| Crystal | Space group | experiment | Method | Remark | Formation energy per atom [eV/atom] |
|---|---|---|---|---|---|
| InGaS3 | R3c | - | SevenNet-l3i5+D3(BJ) (machine-learned potential) | - | -0.63 |
| NbMoAl4 | F222 | - | vdW-DF2 | doubtful: it includes the strain energy of another functional's geometry | -0.15 |
| tetragonal Mg₂MnRhNi₄C₂ | I4/mmm | - | DFT-PBEsol | not the ground state | -0.16 |
| hexagonal BaZrIr₆Si₄ | P6/mmm | - | PET-OMat-S (machine-learned potential) | - | -0.63 |
| tetragonal BaVBi₂ | I4/mmm | - | DFT-PBE | - | -0.25 |
| tetragonal KTiO₃ | P4mm | - | DFT-PBE | - | -2.22 |
| tetragonal Li₂TaNbO₆ | P4/m | - | RPBE | doubtful: it includes the strain energy of another functional's geometry | -2.39 |
| VWMo2Si8 | I-4m2 | - | PET-OMAD-S (machine-learned potential) | - | -0.55 |
| orthorhombic HfZr₂TaSi₄ | Pmmm | - | DFT-PBEsol | - | -0.52 |
| monoclinic BiAs₃SeTe₅ | Cm | - | PBE+D3(BJ) | - | -0.04 |
| TiP | P63/mmc | formation enthalpy -283 kJ/mol (hexagonal, 298 K) | DFT-PBE | doubtful: it includes the strain energy of another functional's geometry | -1.10 |
| trigonal HfTi₄S₅Se₅ | P3m1 | - | PBE+D3(BJ) | - | -1.30 |
| hexagonal ZrCo₆Ge₃Si₃ | P6̄m2 | - | AM05 | doubtful: it includes the strain energy of another functional's geometry | -0.60 |
| monoclinic In₆GaAlAs₈ | Pm | - | MS2 | doubtful: it includes the strain energy of another functional's geometry | -0.26 |
| tetragonal LiBiSe₂ | P4mm | - | DFT-PBE | - | -0.66 |
| rhombohedral perovskite BiAlO₃ | - | - | PBE+D3(BJ) | - | -2.20 |
| SnZn2CdO4 | Pm | - | DFT-PBEsol | - | -1.27 |
| tetragonal Sc₂CuGa₈ | P4/mmm | - | r2SCAN+SOC | doubtful: it includes the strain energy of another functional's geometry | -0.39 |
| orthorhombic TaWO₄ | Pmn2₁ | - | DFT-r2SCAN | doubtful: it includes the strain energy of another functional's geometry | -2.38 |
| trigonal Ga₆PAs₅ | P3m1 | - | SevenNet-l3i5 (machine-learned potential) | - | -0.36 |
| tetragonal FePd₃Cu₃Al | P4̄m2 | - | optB86b-vdW | doubtful: it includes the strain energy of another functional's geometry | -0.22 |
| orthorhombic Rb₂SnAs₂ | Ibam | - | SCAN | doubtful: it includes the strain energy of another functional's geometry | -0.51 |
| Nb2W2SSe7 | P3m1 | - | DFT-PBE | doubtful: it includes the strain energy of another functional's geometry | -0.70 |
| Hf3SiSe8 | C2/m | - | DFT-PBE | doubtful: it includes the strain energy of another functional's geometry | -0.87 |